Formula	Method	Midgap state density (log10) [per eV and cm²]	Work of separation [J/m2]
Ag/Ge(110) with an interlayer of H	GGA-PBEsol	14.11	0.485